formula  symmetry  case  functional  remark  result
K4IBr2Cl  I4/mmm, No. 139  -  PBE+D3  -  hole effective mass (harmonic mean over directions) 0.852 m₀
Cs2NaLiH4O4  Cm  -  DFT-PBE  -  CBM effective mass 0.50 m₀
LiLaSnP2  Pmmm, No. 47  -  DFT-PBEsol  -  length of lattice vector a 4.030 Å; unit-cell parameter b 4.059 Å; lattice parameter c 6.255 Å
TiCrSe2(11-20) surface  P-3m1, No. 164  7.1 Å slab  PET-OMat-S (machine-learned potential)  -  specific surface energy 0.51 J/m²
W4S3Se3Te2  P3m1  -  r²SCANh  -  theoretical widest DOS gap near the Fermi level E_F 0.931 eV; theoretical gap between the highest occupied and lowest unoccupied levels 0.931 eV
ZrSnS4  C2/m, No. 12  -  PBE+D3(BJ)  -  enthalpy of formation -1.05 eV atom⁻¹
C15 TiCo2  -  substitutional scandium impurity at the titanium site, 25% Sc doping  DFT-PBEsol  -  length of lattice vector a 6.611 Å; average of the 16 shortest interatomic distances from the doping site 2.793 Å; volume change per atom 2.188 %
CsBrF6  R-3  (11-20) surface, 8.0 Å film  PBE+D3  -  ionisation energy 8.35 eV
CaMg2Bi2  P-3m1, No. 164  neutral bismuth antisite on the magnesium site, 30-atom cell, chemical potentials of the pure elements  DFT-PBEsol  -  formation energy E_f 1.95 eV
silica (SiO2)  P1, No. 1  neutral interstitial hydrogen atom, supercell of 24 atoms  PBE+D3(BJ)  -  net spin magnetic moment per cell 1 Bohr magnetons; highest spin moment of any atom 0.974 Bohr magnetons
TiVGe4(110) surface  F222, No. 22  6.4 Å slab  DFT-r2SCAN  doubtful: it includes the strain energy of another functional's geometry  specific surface energy 1.21 J/m²
bismuth oxysulfide (Bi2O2S)  I4/mmm, No. 139  -  HSE06+D3(BJ)  -  theoretical E_gap 1.51 eV
AgCuAl  -  slab cut parallel to the (100) plane, approximately 8 Å thick  DFT-PBE  doubtful  density of states within about 0.2 eV of the Fermi energy 0.293 states/eV per atom
BaReO3  Pm-3m, No. 221  substitutional bismuth impurity at the rhenium site, 14.3% Bi doping  DFT-PBE  -  density of states within about 0.4 eV of the Fermi energy 0.479 states/eV per atom
LiFeP(100) surface  P4/nmm, No. 129  7.3 Å slab  DFT-PBEsol  doubtful  density of states within about 0.2 eV of the Fermi energy 0.825 states/eV per atom
ordered Ge0.25Si0.75  P21/m, No. 11  neutral silicon interstitial, Ge-rich environment, 32 atoms per supercell  MACE-MPA-0 (machine-learned potential)  -  formation energy E_f 2.66 eV